Computed values

Compound  Space group  Method  Remark  Mixing energy relative to SrZn5 and SrPd5 in the P6/mmm structure [meV per atom]
SrZn2Pd3  P6/mmm  HSE06  doubtful: the cell and its end members may not have kept one structure  -416.4